{"formula": "acid hydrolysis of the Si–O bond in the SiO2 cluster model Si(OH)F2-OSiH3 by aqueous H3O⁺", "case": "microsolvated by 4 extra waters, 1 mol/L etchant, associative route", "xc": "ωB97M-V/SMD//B3LYP-D4", "remark": "this method missed its lab check; in ωB97M-V/SMD it lies below a neighboring minimum, so is no barrier from that side; probably too high, as the hydronium must stay beside the bond", "TS2 free energy referenced to the free reactants (H-transfer step, T = 25 °C) [kJ mol⁻¹]": 50.8, "G_rel of the 3rd TS (H transfer, T = 25 °C, zero at separated reactants) [kJ mol⁻¹]": 53.5}
{"formula": "Ge dangling bond (backed by three Ge) with added NH2 near the Al2O3/Ge(001) interface", "case": "0.5 Å inside the Ge from interface 2, where its bottom (001) surface meets Al2O3", "xc": "HSE06", "remark": "one site in one model; the site was built around H, so may be tight; a lower structure may be missing; its depth differs with its charge; not checked against measurements", "binding energy (positive if bound) relative to a free NH2 radical, charge 0 before and after [eV]": 2.71, "NH2 binding energy (positive = bound), free-radical reference, Fermi level at the top of the Ge valence band [eV]": 2.71, "binding energy (positive if bound) relative to a free NH2 radical, Fermi level at mid-gap of Ge [eV]": 2.45, "Eb relative to an isolated NH2 radical (positive if bound), EF at the conduction-band minimum of Ge [eV]": 2.12}
{"formula": "Ga-Zn-O in the amorphous phase (Ga:Zn at. ratio 2:1)", "case": "O atom (bonded to 2 Ga and 1 Zn; 2.96 Å from the defect) at an O vacancy holding one H (charge +1; as H on metal; the missing O was bonded to 2 Ga and 1 Zn; nearest metals Zn at 1.7 Å, Ga at 1.8 Å, Ga at 3.1 Å, Ga at 3.3 Å and Ga at 3.3 Å)", "xc": "HSE06 on r2SCAN geometries", "remark": "such values missed their lab check; a learned potential made the glass", "¹⁷O C_Q [MHz]": 5.76}
{"formula": "alpha-cristobalite SiO2 (101) surface carrying 4.9 × 10¹⁴ single silanols/cm²", "case": "band of the torsion of OH bonded to Si (the lower in wavenumber of 2 such; one mode per cell) at the reacting site after the step O-SiMe3* + SiH2(NEt2)2 → O-SiH2(NEt2)* + SiMe3(NEt2) (earlier: SiMe3(NMe2) binds at O-H and loses NMe2 as HNMe2), A_cell = 1.6 nm²", "xc": "PBEsol", "remark": "not checked against measurements; the product may have lower forms; rough, from few k-points", "IR intensity per cell summed over both in-plane directions [km/mol]": 67}
{"formula": "hydroxylated monoclinic HfO2(-111), with 2.3 terminal OH and 2.3 bridging OH per nm²", "case": "band of the symmetric Mo-O stretch of O bonded to Hf and Mo (one mode per cell) at the reacting site after the step O-H* + MoO2Cl2 → O-MoO2Cl* + HCl, 1.3 nm² cell", "xc": "PBEsol", "remark": "such values missed their lab check in r2SCAN+rVV10; the product may have lower forms", "vibrational frequency in the harmonic approximation [cm⁻¹]": 863}
{"formula": "Mn substituting for Al at the coincidence interface of Al3Sc(111) with two sheets of graphene", "case": "most stable site, one solute atom per 0.87 nm², matched at 3:16 surface cells, rotated by 30°, graphene strained by 1.8% and 1.8%", "xc": "r2SCAN+rVV10", "remark": "an idealized interface, with no sites tried inside the graphene", "nearest Al neighbour distance from the Mn solute [angstrom]": 2.82, "nearest Sc neighbour distance from the Mn solute [angstrom]": 2.92, "Bader charge of the manganese solute [e]": -0.37, "Hirshfeld magnetic moment of the Mn solute [Bohr magnetons]": 3.79, "Voronoi volume VV of solute Mn [Å^3]": 16.9}
{"formula": "hydroxylated monoclinic ZrO2(001), with 7.5 bridging OH per nm², after replacing 3.7 OH per nm² by Cl", "case": "1.07 nm² cell", "xc": "HSE06//r2SCAN+rVV10", "change in vacuum level on surface modification, aligned to the potential in the slab interior [eV]": 0.83}
{"formula": "gaseous PO(OH)", "case": "name: hydroxooxophosphorus", "xc": "binary-encounter-Bethe (BEB) theory on Hartree-Fock orbitals with an ωB97M-V threshold", "remark": "this method missed its lab check", "maximum total ionisation cross section by electron impact [Å²]": 5.69}